Simulation summary

alpha-quartz silica (P3₂21, no. 154), Ir_Si center, charge -1, spin 1, about C2 symmetry, nucleus: O with 1 Si at 1.60 Å and 1 Ir at 1.94 Å, 1.94 Å from the atom with the most spin, mean of 2 alike / HSE / isotropic hyperfine parameter a for ¹⁷O: -2.80 MHz / axial component of the ¹⁷O hyperfine tensor, (A∥ − A_iso)/2: -7.67 MHz / atomic spin population (Voronoi partitioning): 0.148 electrons / s-orbital spin population in the atom's PAW sphere: 0.001 electrons / p contribution to the site's PAW-sphere spin magnetisation: 0.105 electrons
H-terminated Si(110) (one H per surface Si atom), etch step (*Si)Si(OH)3 + HF(g) → *SiH + SiF(OH)3(g) (HF breaking the last Si-Si back bond; once the site has reacted with 2 H2O), 1.25 nm² cell / r2SCAN+rVV10 / outward dipole moment of the cell at the TS relative to the unreacted surface: -0.11 e Å / Hirshfeld (stockholder) charge of the reacting fluorine atom in the activated complex: -0.11 e / Hirshfeld (stockholder) charge of the reacting hydrogen atom in the activated complex: 0.07 e